Calculated properties

The etch step (*O)3Si(NH2) + HF(g) + NH3(g) → (*O)2SiF(NH2) + *OH + NH3(g) (HF breaking the Si-O back bond, with NH3 as the proton's relay) on α-cristobalite SiO2(101) with 4.9 NH2 per nm² (1.63 nm² cell) was studied in HSE06-D3(BJ)//r2SCAN+rVV10 (remark: r2SCAN+rVV10 missed its lab check on barriers; the surface is metastable, as it has a lower form), where its activation barrier (from the adsorbed state) equals 1.10 eV, its transition-state energy (relative to the separated reactants) equals -0.15 eV and its reverse barrier (from an intermediate) equals 0.10 eV.
Within rev-vdW-DF2//r2SCAN+rVV10, the reaction EtOH → OEt* + H* (by O-H scission, opening one of the surface's Si-Si bonds; EtOH = ethanol) on Si(100)-(2×1) with H-Si-Si-H surface dimers (one H per dimer atom) (surface cell area 1.18 nm²) (remark: r2SCAN+rVV10 missed its lab check on barriers) is found to have an activation barrier (from the adsorbed state) of 1.07 eV and a transition-state energy (relative to the separated reactants) of 0.77 eV.